Task: estimate the r2SCAN meta-GGA result for Sc2In in P6_3/mmc (-1.2% (10-10) biaxial strain).
Answer: density of states within about 0.2 eV of the Fermi level 1.303 states/eV per atom, energy relative to the unstrained cell 2.709 meV/atom and mean in-plane stress, positive in tension -1.619 GPa

Task: estimate the DFT-LDA result for Fe3Co in Cmmm (uniaxially strained by +1.5% along [001], zero transverse strain).
Answer: density of states within about 0.2 eV of the Fermi level 1.297 states/eV per atom, mean Fermi velocity 2.746 10⁵ m/s, spin polarisation near the Fermi level -6.87 %, largest spin moment on one atom 2.172 μB, energy relative to the unstrained cell 2.224 meV/atom and uniaxial stress, positive in tension 5.275 GPa

Task: estimate the DFT (PBE) result for InAl2BSb4 in P3m1.
Answer: density of states within about 0.2 eV of the Fermi level 0.096 states/eV per atom

Task: estimate the DFT (PBE) result for RuNi in Cmmm.
Answer: density of states within about 0.2 eV of the Fermi level 1.841 states/eV per atom, mean Fermi velocity 2.773 10⁵ m/s, spin polarisation near the Fermi level -8.42 % and largest spin moment on one atom 0.088 μB

Q: What does PBE+D4 give for Lu6ZnInC2 in P4/mmm (sheared by +2.25% between the [001] and [110] axes)?
A: The density of states within about 0.2 eV of the Fermi level is 0.679 states/eV per atom.

Task: estimate the DFT (PBE) result for SrRu2As2 in I4/mmm.
Answer: density of states within about 0.2 eV of the Fermi level 0.363 states/eV per atom, Drude plasma energy (mean over directions) 3.259 eV, Drude plasma energy (in the basal plane) 3.227 eV, Drude plasma energy (along c) 3.323 eV, resistivity times mean free path, ρλ (mean over directions) 23.55 10⁻¹⁶ Ω m² and resistivity times mean free path, ρλ (in the basal plane) 24.42 10⁻¹⁶ Ω m²

Q: What does DFT (PBEsol) give for SbNbSe4 in Cmmm?
A: The density of states within about 0.2 eV of the Fermi level is 0.363 states/eV per atom.

Task: estimate the rev-vdW-DF2 result for TiPtSe2Te2 in P-3m1 (pressure: 4 GPa).
Answer: density of states within about 0.2 eV of the Fermi level 0.603 states/eV per atom, spin polarisation near the Fermi level 30.42 % and largest spin moment on one atom 0.242 μB

Q: What does r2SCAN meta-GGA give for CuSnO2 in P4mm?
A: The density of states within about 0.2 eV of the Fermi level is 0.375 states/eV per atom and the mean Fermi velocity is 3.779 10⁵ m/s.

Task: estimate the r2SCAN meta-GGA result for Pb2TiMoO6 in I4/m.
Answer: density of states within about 0.2 eV of the Fermi level 0.399 states/eV per atom

Task: estimate the DFT (PBE) result for PdIn2Cu3Sn2 in Pm (same cell size and shape as PdAg2Cu3Sn2).
Answer: density of states within about 0.2 eV of the Fermi level 0.365 states/eV per atom

Q: What does DFT (PBE) give for W2CoNi in P4/mmm (remark: not the ground state)?
A: The density of states within about 0.2 eV of the Fermi level is 1.155 states/eV per atom, the mean Fermi velocity is 2.789 10⁵ m/s, the spin polarisation near the Fermi level is -0.46 %, the largest spin moment on one atom is 0.846 μB, the elastic constant C11 is 218.0 GPa and the elastic constant C12 is 358.5 GPa.